Computed values

clean Si(001)-(2×1), reaction SiH3CH3(g) → SiH2CH3* + H* (dissociative adsorption) at the two atoms of one dimer (bare Si and bare Si), 2.36 nm² slab cell
functional: r2SCAN+rVV10
remark: this method missed its lab check on barriers
ΔE‡ (from the adsorbed state): 0.33 eV
TS energy vs. separated reactants: -0.28 eV
energy barrier of the reverse step: 2.06 eV
overall activation energy, largest rise from any state to a later one: 0.33 eV

methylated amorphous SiO$_{2}$ with 2.8 × 10¹⁴ Si-CH$_{3}$/cm² and 1.4 × 10¹⁴ OH/cm² (SiOCH model), reaction O-H* + Ir(acac)3 → O-Ir(acac)2* + Hacac (Ir(acac)3 = tris(acetylacetonato)iridium) at a full inhibitor layer of (dimethylamino)trimethylsilane (bound by SiMe3(NMe2) + H* → SiC3H9* + C2H7N; 0.7 per nm²), lateral cell area: 1.45 nm²
functional: HSE06-D3(BJ)//r2SCAN+rVV10
remark: not checked against measurements; crowded by its periodic images; one patch of a glass that a learned potential made; the slab may have a lower form
barrier height measured from the adsorbed state: 2.48 eV